Simulation summary

* (101) surface of α-cristobalite SiO2 with 4.9 Q³ silanols/nm², band of the bend of OH bonded to Si (mixed with the Si-O stretch of OH bonded to Si; motion of the slab's own bonds; the lower in wavenumber of 2 such; one mode per cell) at the reacting site before the step O-SiMe3* + SiCl4 → O-SiCl3* + SiMe3Cl (earlier: SiMe3(NMe2) binds at O-H and loses NMe2 as HNMe2), cell area 1.6 nm²: PBEsol (remark: not checked against measurements) IR band intensity per simulation cell (electric field along the surface normal) 6.7 km/mol